DFT results

Q: What does HSE06 give for O incorporated on the Se sublattice in α-As2Se3 (on the 4e site with 2 As neighbours at a mean 2.41 Å)?
A: The minimum O–As interatomic distance in charge state 0 is 1.80 Å and the displacement of O from the lattice site in charge state 0 is 0.65 Å.